{"formula": "the insertion of Al(CH3) into H3C-SiH2Cl", "xc": "CCSD(T) (PySCF, basis: jun-cc-pV(T+d)Z)", "activation barrier for insertion [kJ/mol]": 114.90, "ΔE of reaction [kJ/mol]": -94.08, "singlet–triplet splitting of the attacking species [kJ/mol]": 200.24}
{"formula": "H3Si-SiH3 bond activation by insertion of AlBr", "xc": "OrbMol (a learned potential, on PBE0 structures)", "activation barrier for insertion [kJ/mol]": 136.05, "singlet–triplet splitting of the attacking species [kJ/mol]": 117.28}
{"formula": "H3C-SiH3 bond activation by insertion of GeH(NH2)", "xc": "OrbMol (a learned potential, on PBE0 structures)", "activation barrier for insertion [kJ/mol]": 132.73, "singlet–triplet splitting of the attacking species [kJ/mol]": 181.42}
{"formula": "H3Si-SiH3 bond activation by insertion of BF", "xc": "MP2 (Psi4)", "activation barrier for insertion [kJ/mol]": 112.88, "ΔE of reaction [kJ/mol]": -145.78, "singlet–triplet splitting of the attacking species [kJ/mol]": 320.09}
{"formula": "the insertion of CHCl into H3C-SiH2OH", "xc": "OrbMol (a learned potential, on PBE0 structures)", "activation barrier for insertion [kJ/mol]": 12.84, "ΔE of reaction [kJ/mol]": -352.80, "singlet–triplet splitting of the attacking species [kJ/mol]": 23.38}
{"formula": "H3C-SnH3 bond activation by insertion of SiF2", "xc": "MP2 (PySCF, basis: jun-cc-pV(Q+d)Z)", "activation barrier for insertion [kJ/mol]": 104.62, "ΔE of reaction [kJ/mol]": -183.71, "singlet–triplet splitting of the attacking species [kJ/mol]": 292.38}
{"formula": "the insertion of Al(OH) into H3Sn-F", "xc": "OrbMol (a learned potential, on PBE0 structures)", "activation barrier for insertion [kJ/mol]": -26.75, "ΔE of reaction [kJ/mol]": -154.55}
{"formula": "H3Si-SiH3 bond activation by insertion of SiHCl", "xc": "CCSD(T) (PySCF, jul-cc-pV(D+d)Z)", "activation barrier for insertion [kJ/mol]": 37.21, "ΔE of reaction [kJ/mol]": -170.14, "singlet–triplet splitting of the attacking species [kJ/mol]": 139.27}
{"formula": "H3Si-GeH3 bond activation by insertion of CHF", "xc": "OrbMol (a learned potential, on PBE0 structures)", "activation barrier for insertion [kJ/mol]": 6.16, "ΔE of reaction [kJ/mol]": -320.29, "singlet–triplet splitting of the attacking species [kJ/mol]": 65.71}
{"formula": "SiHCl + H3Si–Cl insertion reaction", "xc": "CCSD(T) at the basis limit", "activation barrier for insertion [kJ/mol]": 14.38, "ΔE of reaction [kJ/mol]": -189.90}
{"formula": "H3Si-GeH3 bond activation by insertion of Ga(PH2)", "xc": "CCSD(T) at the basis limit", "activation barrier for insertion [kJ/mol]": 83.91, "ΔE of reaction [kJ/mol]": -82.73, "singlet–triplet splitting of the attacking species [kJ/mol]": 199.41}
{"formula": "H3Si-SiH3 bond activation by insertion of Al(CH3)", "xc": "MP2 (PySCF)", "activation barrier for insertion [kJ/mol]": 84.24, "ΔE of reaction [kJ/mol]": -113.12, "singlet–triplet splitting of the attacking species [kJ/mol]": 186.20}